{"compound": "KScC2O6", "space_group": "R-3", "method": "DFT-HSE06", "optical dielectric constant": 2.59, "lowest zone-centre optical mode frequency [1/cm]": 112, "highest phonon frequency at Γ with the non-analytical term correction [1/cm]": 1629}
{"compound": "tetrachlorogermane (GeCl4)", "space_group": "P21/c", "method": "DFT-r2SCAN", "optical dielectric constant": 2.60}
{"compound": "MgAc2SiO6", "space_group": "Fm-3m", "method": "DFT-r2SCAN", "optical dielectric constant": 4.11, "lowest zone-centre optical mode frequency [1/cm]": 119, "highest phonon frequency at Γ with the non-analytical term correction [1/cm]": 743}
{"compound": "TaPaO5", "space_group": "Pma2", "method": "DFT-r2SCAN", "optical dielectric constant": 4.73, "lowest zone-centre optical mode frequency [1/cm]": 63, "highest phonon frequency at Γ with the non-analytical term correction [1/cm]": 919}
{"compound": "BeGeF4", "space_group": "P21/m", "method": "HSE06+D3", "optical dielectric constant": 2.29, "lowest zone-centre optical mode frequency [1/cm]": 42, "highest phonon frequency at Γ with the non-analytical term correction [1/cm]": 962}
{"compound": "cesium magnesium ferrocyanide (Cs2MgFe(CN)6)", "space_group": "Fm-3m", "method": "DFT-r2SCAN", "optical dielectric constant": 2.88}
{"compound": "α-CrSr2O4", "space_group": "I4/mmm", "method": "PBE+U", "optical dielectric constant": 6.00, "lowest zone-centre optical mode frequency [1/cm]": 113, "highest phonon frequency at Γ with the non-analytical term correction [1/cm]": 738}